DFT results

We ran PBE+D3(BJ) on Bi$_{2}$Sb$_{2}$SeTe$_{5}$ (space group Pm, monoclinic) (remark: doubtful: the gap is so narrow that the bands may be inverted) and found that its electron effective mass is 0.12 m0.

When a neutral Cl interstitial in LaBi2O4Cl (space group P4/mmm) (32-atom cell) is calculated with r2SCAN, the maximum displacement of a host atom from its unrelaxed position is 0.155 angstrom.

When a freestanding sheet of MoSSe (space group Cm, monoclinic) (3 layers) is calculated with r2SCAN+rVV10, the cleaving energy is 0.37 J/m².

When Zr$_\text{Sn}^{×}$ in Ba$_{3}$O$_{9}$Sn$_{2}$Zr (space group P4/mmm, tetragonal) (30-atom cell, from the pure elements) is calculated with PBE (remark: doubtful: it includes the strain energy of another functional's geometry), the defect formation enthalpy ΔH$_{f}$ is -6.32 eV.

When Pb$_{2}$SSe (space group Pmn2$_{1}$, orthorhombic) is calculated with PBEsol, the ΔH$_{f}$ is -0.53 eV/atom.

We ran PBE+D3(BJ) on a freestanding sheet of tetragonal barium tetrafluorostannate (1 layer) and found that its E$_{vac}$ − E$_{CBM}$ is 1.41 eV.

We ran PET-OMat-S (machine-learned potential) on Na2MnTa3O8 (space group R3m) and found that its B$_{0}$ is 114 GPa.

When a (010) slab of GeSiW (about 8 Å thick ({001} on the underlying tetragonal axes), with Ta for the outermost Ge) is calculated with PBE, the density of states within about 0.2 eV of the Fermi energy is 0.434 states/eV per atom.